crystal	symmetry	functional	largest atom-resolved magnetic moment [Bohr magnetons]	Js [T]
VSI	P2₁/m	r2SCAN+rVV10	1.74	0.30